{"formula": "RuBiO₃", "sg": "R3m", "xc": "DFT (PBE)", "cell volume per atom [Å3/atom]": 13.4}